Calculated properties

Task: estimate the DFT (r2SCAN) result for SnFe13Pr6 (No. 140).
Answer: volume 19.8 Å³/atom

Task: estimate the r2SCAN+rVV10 result for BiGaCoLa2 (No. 123).
Answer: volume 25.7 Å³/atom